DFT results

| Crystal | Symmetry | System | Method | Remark | Result |
|---|---|---|---|---|---|
| rhenium | P63/mmc, hexagonal | freestanding NW (wire axis ∥ [10-10], D = 0.56 nm), 8 atoms per repeat | PBEsol on rescaled r²SCAN geometries | this method missed its lab check on elements' work functions | electron work function 3.99 eV |
| layer of Zr atoms on the Al-terminated (110) facet of D0₂₃-type ZrAl3 | - | 1.47 nm² cell | rev-vdW-DF2 | lies above a mixture of thinner and denser layers in rev-vdW-DF2 | work function at a coverage of 6.8 per nm² 3.72 eV; mean atoms-in-molecules (Bader) net charge per adsorbate at 6.8 per square nanometre 0.40 e; work function at a coverage of 8.2 per nm² 3.91 eV; mean atoms-in-molecules (Bader) net charge per adsorbate at 8.2 per square nanometre 0.37 e |
| I/Ir(100) with 10.2 I atoms nm⁻² adsorbed on the originally clean surface | - | 1.18 nm² cell | RPBE//r²SCAN+rVV10 | a rebuilt layer, which a real surface needn't reach; r2SCAN+rVV10 missed its lab check on level shifts | φ 5.66 eV; ΔΦ relative to the unmodified surface 0.26 eV |
| initially bare ZrN(100), after adsorbing 1.2 F per nm² | - | 0.84 nm² cell | r²SCAN+rVV10 | - | φ 3.00 eV; ΔΦ relative to the unmodified surface 0.71 eV |
| initially adsorbate-free CoSi2(111) with an outermost Si-Co-Si trilayer, bearing 8.2 adsorbed I atoms per nm² | - | 1.10 nm² cell | r²SCAN+rVV10 | - | φ 4.08 eV; ΔΦ relative to the unmodified surface -1.25 eV |
| AlOs | Pm-3m, cubic | freestanding (111) thin film (t = 1.12 nm), 13 atomic layers, both faces Al-terminated | PBEsol on rescaled r²SCAN geometries | this method missed its lab check on elements' work functions | electron work function 4.80 eV |
| vanadium disilicide | P6222, hexagonal | freestanding (0001) thin film (t = 1.48 nm), 7 atomic layers | RPBE on rescaled r²SCAN geometries | this method missed its lab check on elements' work functions | electron work function 3.98 eV |
| Ta2N | P-3m1 | free-standing 1.17 nm thick (01-11) film, 15 atomic layers, both faces Ta-terminated and cut 0.18 Å above the next N layer | r2SCAN meta-GGA | this method missed its lab check on elements' work functions | electron work function 3.71 eV |
| atomic Ni adlayer on Al-terminated NiAl(100) | - | 1.0 nm² cell | rev-vdW-DF2 | the program warned about an electronic state | work function at a coverage of 4.0 per nm² 4.77 eV; mean atoms-in-molecules (Bader) net charge per adsorbate at 4.0 per square nanometre -1.36 e; work function at a coverage of 6.0 per nm² 4.87 eV; mean atoms-in-molecules (Bader) net charge per adsorbate at 6.0 per square nanometre -1.29 e; work function at a coverage of 8.0 per nm² 4.90 eV; mean atoms-in-molecules (Bader) net charge per adsorbate at 8.0 per square nanometre -1.17 e |
| dinickel silicide | Pnma, orthorhombic | freestanding NW (wire axis ∥ [010], D = 0.81 nm), 18 atoms per repeat, as Ni12Si6 | r2SCAN meta-GGA | this method missed its lab check on elements' work functions; partly reconstructed from the ideal cut | electron work function 4.58 eV |
| AlSc | Pm-3m, cubic | freestanding NW (wire axis ∥ [100], D = 1.08 nm), 16 atoms per repeat, as Al8Sc8 | r2SCAN meta-GGA | this method missed its lab check on elements' work functions; magnetic here, unlike the bulk, perhaps spuriously | electron work function 3.57 eV |
| silver | Fm-3m, cubic | freestanding (111) thin film (t = 0.71 nm), 3 atomic layers, with 6.9 F atoms/nm² adsorbed in an ordered layer on the top face | RPBE on rescaled r²SCAN geometries | this method missed its lab check on elements' work functions | mean work function φ (upper and lower surfaces) 5.48 eV |
| Al3Cu2 | P-3m1, trigonal | freestanding (10-10) thin film (t = 0.78 nm), 7 atomic layers, both faces Al-terminated | r2SCAN meta-GGA | this method missed its lab check on elements' work functions | electron work function 4.43 eV |
| O/Nb(110) with 26.1 O atoms nm⁻² adsorbed on the originally clean surface | - | 0.92 nm² cell | r²SCAN+rVV10 | a rebuilt layer, which a real surface needn't reach; this method missed its lab check on level shifts | φ 4.73 eV; ΔΦ relative to the unmodified surface 0.04 eV |
| Rh | Fm-3m | free-standing 2.96 nm thick (110) film, 22 atomic layers | RPBE on rescaled r²SCAN geometries | this method missed its lab check on elements' work functions | electron work function 4.42 eV |
| Al3Ni2 | P-3m1, trigonal | freestanding (11-20) thin film (t = 1.2 nm), 6 atomic layers | RPBE on rescaled r²SCAN geometries | this method missed its lab check on elements' work functions | electron work function 4.58 eV |